Calculated properties

V2CrIr9 [P4/mmm] | r²SCAN | electrons per atom (filled shells, V 3d) 3.8 | band centre from the Fermi level (filled shells, V 3d) -2.64 eV | electrons per atom (filled shells, Cr 3d) 5.0 | band centre from the Fermi level (filled shells, Cr 3d) -2.43 eV | electrons per atom (filled shells, Ir 5d) 7.9 | band centre from the Fermi level (filled shells, Ir 5d) -3.72 eV
V2FeRu [P4/mmm] | r²SCAN | mean interband ε2 from 800 to 2500 nm 50
Zr5GeSb3 [P63/mcm] | r²SCAN | electrons per atom (filled shells, Zr 4d) 3.3 | band centre from the Fermi level (filled shells, Zr 4d) -2.45 eV | electrons per atom (filled shells, Ge 4s) 1.3 | band centre from the Fermi level (filled shells, Ge 4s) -9.39 eV | electrons per atom (filled shells, Ge 4p) 2.9 | band centre from the Fermi level (filled shells, Ge 4p) -3.39 eV
C12H32N2O9 [C2] | r²SCAN+rVV10 | electrons per atom (filled shells, N 2p) 3.9 | band centre from the valence band top (filled shells, N 2p) -7.00 eV